Calculated properties

| formula | case | method | remark | mean length of the stretching bonds [Å] |
|---|---|---|---|---|
| α-cristobalite SiO2(101) with a single-silanol density of 4.9 nm⁻² | band of the O-H stretch of weakly hydrogen-bonded OH bonded to Si (the higher in wavenumber of 2 such; one mode per cell) at the reacting site after the step O-Hf(C5H5)(OH)2* + H2O → O-Hf(OH)3* + CpH (earlier: HfCp(NMe2)3 binds at O-H and loses NMe2 as HNMe2, then H2O replaces the grafted group's NMe2 with OH, releasing HNMe2 (twice)), in-plane cell area of 1.6 nm² | DFT (PBEsol) | the product may have lower forms | 0.978 |